DFT results

According to DFT-r2SCAN, an O atom (neighbours In at 2.09 Å (which has 5 O), In at 2.10 Å (6 O), Zn at 2.15 Å (5 O), Zn at 2.15 Å (4 O); 2.5 Å from the defect) at interstitial H (charge -1; as H on metal; nearest metals Zn at 1.7 Å, Zn at 1.7 Å, Zn at 1.8 Å, Zn at 2.8 Å and In at 3.2 Å) in amorphous In-Zn oxide (In:Zn = 1:2) (remark: not checked against measurements; a learned potential made the glass; it may ionize in a larger cell; usually not the lowest form at this charge; without the cell's charged background, about 0.2 eV higher per unit of positive charge; with the core hole its sign may differ) has an initial-state O 1s core-level shift (CLS) from the mean O binding energy in the defect-free film of -0.45 eV and an O 1s BE shift (initial state only, same atom, defective minus pristine) of -0.60 eV.
According to DFT-r2SCAN, an O atom (bonded to 1 In and 2 Ga; 3.74 Å from the defect) at interstitial H (charge +1; as a hydroxyl; nearest metals Ga at 2.4 Å, Zn at 2.5 Å, Ga at 3.1 Å, In at 3.2 Å and Zn at 3.7 Å) in amorphous indium gallium zinc oxide with an atomic ratio of In:Ga:Zn = 3:2:1 (remark: not checked against measurements; a learned potential made the glass; without the cell's charged background, about 0.2 eV higher per unit of positive charge; with the core hole its sign may differ) has an initial-state O 1s core-level shift (CLS) from the mean O binding energy in the defect-free film of 0.30 eV and an O 1s BE shift (initial state only, same atom, defective minus pristine) of 0.31 eV.
At the DFT-r2SCAN level, an O atom (bonded to 2 In and 2 Zn; 3.40 Å from the defect) at an O vacancy (charge +2; the missing O was bonded to 2 In, 1 Ga and 1 Zn; nearest metals In at 2.3 Å, In at 2.3 Å, Zn at 2.5 Å, Ga at 2.9 Å and In at 3.3 Å) in amorphous indium gallium zinc oxide with an atomic ratio of In:Ga:Zn = 5:1:3 (remark: not checked against measurements; a learned potential made the glass; the structure isn't a minimum in HSE06; includes a lasting rearrangement of the glass; without the cell's charged background, about 0.2 eV higher per unit of positive charge; with the core hole its sign may differ) shows an initial-state O 1s core-level shift (CLS) from the mean O binding energy in the defect-free film of -0.29 eV and an O 1s BE shift (initial state only, same atom, defective minus pristine) of 0.11 eV.
At the DFT-r2SCAN level, an O atom (bonded to 4 Zn; 3.61 Å from the defect) at interstitial H (charge -1; as H on metal; nearest metals Zn at 1.7 Å, Zn at 1.7 Å, Zn at 2.9 Å, Ga at 3.0 Å and Zn at 3.3 Å) in amorphous indium gallium zinc oxide with an atomic ratio of In:Ga:Zn = 1:3:6 (remark: not checked against measurements; a learned potential made the glass; usually not the lowest form at this charge; includes a lasting rearrangement of the glass; without the cell's charged background, about 0.2 eV higher per unit of positive charge; with the core hole its sign may differ) shows an initial-state O 1s core-level shift (CLS) from the mean O binding energy in the defect-free film of -0.21 eV and an O 1s BE shift (initial state only, same atom, defective minus pristine) of -0.03 eV.
At the DFT-r2SCAN level, an O atom (bonded to 1 In, 1 Ga and 2 Zn; 3.28 Å from the defect) at an O vacancy holding two H (charge 0; as two H on metals; the missing O was bonded to 1 In, 1 Ga and 1 Zn; nearest metals Ga at 1.9 Å, Zn at 2.3 Å, In at 2.5 Å, Ga at 2.8 Å and Ga at 3.1 Å) in amorphous InGaZnO4 (remark: not checked against measurements; a learned potential made the glass; includes a lasting rearrangement of the glass; with the core hole its sign may differ) shows an initial-state O 1s core-level shift (CLS) from the mean O binding energy in the defect-free film of 0.63 eV and an O 1s BE shift (initial state only, same atom, defective minus pristine) of 0.08 eV.
At the DFT-r2SCAN level, an O atom (bonded to 3 Ga; 3.75 Å from the defect) at interstitial H (charge +1; as a hydroxyl; nearest metals Ga at 2.4 Å, Ga at 2.5 Å, Ga at 2.6 Å, Ga at 2.6 Å and Ga at 2.7 Å) in amorphous-phase Ga$_2$O$_3$ (remark: not checked against measurements; a learned potential made the glass; without the cell's charged background, about 0.2 eV higher per unit of positive charge; with the core hole its sign may differ) shows an initial-state O 1s core-level shift (CLS) from the mean O binding energy in the defect-free film of -0.04 eV and an O 1s BE shift (initial state only, same atom, defective minus pristine) of -0.02 eV.
At the DFT-r2SCAN level, an O atom (bonded to 1 In, 1 Ga and 2 Zn; 2.78 Å from the defect) at an O vacancy holding one H (charge -1; as H on metal; the missing O was bonded to 3 Ga; nearest metals Ga at 1.4 Å, Zn at 2.0 Å, Ga at 2.3 Å, Zn at 3.0 Å and Ga at 3.2 Å) in amorphous indium gallium zinc oxide with an atomic ratio of In:Ga:Zn = 1:2:1 (remark: not checked against measurements; a learned potential made the glass; metals trap two of the electrons, and in HSE06 such forms are almost never as stable as charge +1; without the cell's charged background, about 0.2 eV higher per unit of positive charge; with the core hole its sign may differ) shows an initial-state O 1s core-level shift (CLS) from the mean O binding energy in the defect-free film of 0.29 eV and an O 1s BE shift (initial state only, same atom, defective minus pristine) of 0.17 eV.
At the DFT-r2SCAN level, an O atom (bonded to 2 In and 2 Zn; to 2 In and 1 Zn without the defect; 3.27 Å from the defect) at an O vacancy (charge +2; the missing O was bonded to 1 In, 1 Ga and 2 Zn; nearest metals Zn at 2.4 Å, In at 2.4 Å, Zn at 2.6 Å, Ga at 2.8 Å and Ga at 3.6 Å) in amorphous indium gallium zinc oxide with an atomic ratio of In:Ga:Zn = 1:1:2 (remark: not checked against measurements; a learned potential made the glass; includes a lasting rearrangement of the glass; without the cell's charged background, about 0.2 eV higher per unit of positive charge; with the core hole its sign may differ) shows an initial-state O 1s core-level shift (CLS) from the mean O binding energy in the defect-free film of 0.74 eV and an O 1s BE shift (initial state only, same atom, defective minus pristine) of 1.15 eV.
At the DFT-r2SCAN level, an O atom (bonded to 3 Ga; 3.42 Å from the defect) at interstitial H (charge -1; as H on metal; nearest metals Ga at 1.5 Å, Ga at 2.1 Å, In at 2.8 Å, Ga at 2.8 Å and In at 2.9 Å) in a-InGaO (In:Ga = 1:2) (remark: not checked against measurements; a learned potential made the glass; usually not the lowest form at this charge; without the cell's charged background, about 0.2 eV higher per unit of positive charge; with the core hole its sign may differ) shows an initial-state O 1s core-level shift (CLS) from the mean O binding energy in the defect-free film of -0.26 eV and an O 1s BE shift (initial state only, same atom, defective minus pristine) of -0.08 eV.
At the DFT-r2SCAN level, an O atom (bonded to 4 Zn; 3.94 Å from the defect) at an O vacancy (charge 0; the missing O was bonded to 1 In and 3 Zn; nearest metals In at 1.5 Å, Zn at 1.7 Å, Zn at 2.4 Å, Zn at 2.4 Å and In at 3.4 Å) in a-InZnO (In:Zn = 1:1) (remark: not checked against measurements; a learned potential made the glass; with the core hole its sign may differ) shows an initial-state O 1s core-level shift (CLS) from the mean O binding energy in the defect-free film of -0.11 eV and an O 1s BE shift (initial state only, same atom, defective minus pristine) of 0.08 eV.
According to DFT-r2SCAN, an O atom (bonded to 3 In; 1.87 Å from the defect) at interstitial H (charge +1; as a hydroxyl; nearest metals In at 2.5 Å, Ga at 2.6 Å, In at 2.7 Å, In at 2.7 Å and In at 2.8 Å) in amorphous In-Ga-Zn oxide (In:Ga:Zn = 3:1:1) (remark: not checked against measurements; a learned potential made the glass; without the cell's charged background, about 0.2 eV higher per unit of positive charge; with the core hole its sign may differ) has an initial-state O 1s core-level shift (CLS) from the mean O binding energy in the defect-free film of 0.09 eV and an O 1s BE shift (initial state only, same atom, defective minus pristine) of 0.38 eV.
According to DFT-r2SCAN, an O atom (bonded to 1 In and 2 Ga; 2.91 Å from the defect) at an O vacancy (charge +2; the missing O was bonded to 1 In and 2 Ga; nearest metals Ga at 2.1 Å, In at 2.3 Å, Ga at 2.8 Å, In at 3.4 Å and Ga at 3.4 Å) in a-InGaO (In:Ga = 3:1) (remark: not checked against measurements; a learned potential made the glass; includes a lasting rearrangement of the glass; without the cell's charged background, about 0.2 eV higher per unit of positive charge; with the core hole its sign may differ) has an initial-state O 1s core-level shift (CLS) from the mean O binding energy in the defect-free film of -0.35 eV and an O 1s BE shift (initial state only, same atom, defective minus pristine) of 0.30 eV.
According to DFT-r2SCAN, an O atom (bonded to 1 In, 1 Ga and 1 Zn; 3.17 Å from the defect) at interstitial H (charge -1; as a hydroxyl; nearest metals Ga at 2.3 Å, Zn at 2.5 Å, Zn at 2.5 Å, Zn at 2.5 Å and Ga at 2.6 Å) in amorphous indium gallium zinc oxide with an atomic ratio of In:Ga:Zn = 4:2:3 (remark: not checked against measurements; a learned potential made the glass; it may ionize in a larger cell; metals trap two of the electrons, and in HSE06 such forms are almost never as stable as charge +1; without the cell's charged background, about 0.2 eV higher per unit of positive charge; with the core hole its sign may differ) has an initial-state O 1s core-level shift (CLS) from the mean O binding energy in the defect-free film of -0.07 eV and an O 1s BE shift (initial state only, same atom, defective minus pristine) of 0.05 eV.
According to DFT-r2SCAN, an O atom (bonded to 2 Ga and 1 Zn; 3.00 Å from the defect) at an O vacancy (charge 0; the missing O was bonded to 1 Ga and 3 Zn; nearest metals Zn at 1.5 Å, Ga at 1.7 Å, Zn at 1.8 Å, Zn at 2.5 Å and Ga at 3.3 Å) in a-GaZnO (Ga:Zn = 1:1) (remark: not checked against measurements; a learned potential made the glass; with the core hole its sign may differ) has an initial-state O 1s core-level shift (CLS) from the mean O binding energy in the defect-free film of 0.05 eV and an O 1s BE shift (initial state only, same atom, defective minus pristine) of -0.11 eV.
At the DFT-r2SCAN level, an O atom (bonded to 1 In and 2 Ga; to 2 In and 2 Ga without the defect; 3.35 Å from the defect) at interstitial H (charge +1; as a hydroxyl; nearest metals In at 2.7 Å, In at 2.7 Å, Ga at 2.8 Å, In at 2.8 Å and In at 2.9 Å) in a-InGaO (In:Ga = 1:1) (remark: not checked against measurements; a learned potential made the glass; includes a lasting rearrangement of the glass; without the cell's charged background, about 0.2 eV higher per unit of positive charge; with the core hole its sign may differ) shows an initial-state O 1s core-level shift (CLS) from the mean O binding energy in the defect-free film of -0.34 eV and an O 1s BE shift (initial state only, same atom, defective minus pristine) of -0.20 eV.
At the DFT-r2SCAN level, an O atom (bonded to 1 Ga and 2 Zn; 2.70 Å from the defect) at interstitial H (charge -1; as H on metal; nearest metals Zn at 1.7 Å, Zn at 2.0 Å, Zn at 2.2 Å, Zn at 3.0 Å and Ga at 3.2 Å) in a-GaZnO (Ga:Zn = 1:5) (remark: not checked against measurements; a learned potential made the glass; usually not the lowest form at this charge; without the cell's charged background, about 0.2 eV higher per unit of positive charge; with the core hole its sign may differ) shows an initial-state O 1s core-level shift (CLS) from the mean O binding energy in the defect-free film of -0.80 eV and an O 1s BE shift (initial state only, same atom, defective minus pristine) of -0.31 eV.
According to DFT-r2SCAN, an O atom (bonded to 4 In; 3.76 Å from the defect) at interstitial H (charge -1; as a hydroxyl; nearest metals In at 2.2 Å, In at 2.4 Å, In at 2.5 Å, In at 3.0 Å and In at 3.4 Å) in amorphous In2O3 (remark: not checked against measurements; a learned potential made the glass; it may ionize in a larger cell; metals trap two of the electrons, and in HSE06 such forms are almost never as stable as charge +1; without the cell's charged background, about 0.2 eV higher per unit of positive charge; with the core hole its sign may differ) has an initial-state O 1s core-level shift (CLS) from the mean O binding energy in the defect-free film of 0.24 eV and an O 1s BE shift (initial state only, same atom, defective minus pristine) of 0.19 eV.
According to DFT-r2SCAN, an O atom (bonded to 2 In and 1 Ga; 3.51 Å from the defect) at an O vacancy (charge +2; the missing O was bonded to 4 In; nearest metals In at 2.1 Å, In at 2.3 Å, In at 2.7 Å, In at 2.9 Å and In at 3.2 Å) in amorphous indium gallium zinc oxide with an atomic ratio of In:Ga:Zn = 10:1:1 (remark: not checked against measurements; a learned potential made the glass; without the cell's charged background, about 0.2 eV higher per unit of positive charge; with the core hole its sign may differ) has an initial-state O 1s core-level shift (CLS) from the mean O binding energy in the defect-free film of -0.21 eV and an O 1s BE shift (initial state only, same atom, defective minus pristine) of -0.19 eV.
According to DFT-r2SCAN, an O atom (bonded to 1 In, 1 Ga and 1 Zn; 2.46 Å from the defect) at an O vacancy holding two H (charge +2; as one H on metal and a hydroxyl; the missing O was bonded to 3 In and 1 Zn; nearest metals Zn at 1.8 Å, In at 2.1 Å, In at 2.4 Å, In at 2.4 Å and Ga at 3.8 Å) in amorphous In-Ga-Zn oxide (In:Ga:Zn = 2:1:1) (remark: not checked against measurements; a learned potential made the glass; without the cell's charged background, about 0.2 eV higher per unit of positive charge; with the core hole its sign may differ) has an initial-state O 1s core-level shift (CLS) from the mean O binding energy in the defect-free film of -0.02 eV and an O 1s BE shift (initial state only, same atom, defective minus pristine) of 0.20 eV.
At the DFT-r2SCAN level, an O atom (bonded to 1 In and 2 Ga; 3.22 Å from the defect) at interstitial H (charge -1; as H on metal; nearest metals Ga at 1.6 Å, Ga at 2.9 Å, Ga at 3.1 Å, In at 3.2 Å and In at 3.2 Å) in amorphous In-Ga-Zn oxide (In:Ga:Zn = 1:4:1) (remark: not checked against measurements; a learned potential made the glass; usually not the lowest form at this charge; includes a lasting rearrangement of the glass; without the cell's charged background, about 0.2 eV higher per unit of positive charge; with the core hole its sign may differ) shows an initial-state O 1s core-level shift (CLS) from the mean O binding energy in the defect-free film of -0.02 eV and an O 1s BE shift (initial state only, same atom, defective minus pristine) of 0.00 eV.
At the DFT-r2SCAN level, an O atom (bonded to 3 In and 1 Zn; 3.28 Å from the defect) at interstitial H (charge +1; as a hydroxyl; nearest metals In at 2.6 Å, Zn at 2.6 Å, In at 2.7 Å, In at 2.8 Å and Ga at 3.2 Å) in amorphous indium gallium zinc oxide with an atomic ratio of In:Ga:Zn = 4:1:1 (remark: not checked against measurements; a learned potential made the glass; without the cell's charged background, about 0.2 eV higher per unit of positive charge; with the core hole its sign may differ) shows an initial-state O 1s core-level shift (CLS) from the mean O binding energy in the defect-free film of 0.24 eV and an O 1s BE shift (initial state only, same atom, defective minus pristine) of 0.18 eV.
At the DFT-r2SCAN level, an O atom (bonded to 4 In and 1 Zn; 2.97 Å from the defect) at an O vacancy holding one H (charge +1; as H on metal; the missing O was bonded to 4 In; nearest metals In at 1.9 Å, In at 2.3 Å, In at 2.3 Å, In at 2.4 Å and In at 3.8 Å) in amorphous indium gallium zinc oxide with an atomic ratio of In:Ga:Zn = 5:1:6 (remark: not checked against measurements; a learned potential made the glass; without the cell's charged background, about 0.2 eV higher per unit of positive charge; with the core hole its sign may differ) shows an initial-state O 1s core-level shift (CLS) from the mean O binding energy in the defect-free film of 0.11 eV and an O 1s BE shift (initial state only, same atom, defective minus pristine) of 0.07 eV.
At the DFT-r2SCAN level, an O atom (bonded to 1 Ga and 2 Zn; 3.30 Å from the defect) at interstitial H (charge -1; as H on metal; nearest metals Zn at 1.7 Å, Zn at 1.7 Å, Zn at 2.4 Å, Zn at 3.1 Å and In at 3.1 Å) in amorphous indium gallium zinc oxide with an atomic ratio of In:Ga:Zn = 1:3:2 (remark: not checked against measurements; a learned potential made the glass; usually not the lowest form at this charge; without the cell's charged background, about 0.2 eV higher per unit of positive charge; with the core hole its sign may differ) shows an initial-state O 1s core-level shift (CLS) from the mean O binding energy in the defect-free film of -0.49 eV and an O 1s BE shift (initial state only, same atom, defective minus pristine) of -0.23 eV.
At the DFT-r2SCAN level, an O atom (bonded to 2 In and 1 Ga; 3.39 Å from the defect) at an O vacancy (charge +2; the missing O was bonded to 1 In and 3 Zn; nearest metals Zn at 2.2 Å, In at 2.3 Å, Zn at 2.5 Å, Zn at 2.5 Å and Zn at 3.4 Å) in amorphous indium gallium zinc oxide with an atomic ratio of In:Ga:Zn = 3:1:2 (remark: not checked against measurements; a learned potential made the glass; without the cell's charged background, about 0.2 eV higher per unit of positive charge; with the core hole its sign may differ) shows an initial-state O 1s core-level shift (CLS) from the mean O binding energy in the defect-free film of 0.27 eV and an O 1s BE shift (initial state only, same atom, defective minus pristine) of 0.23 eV.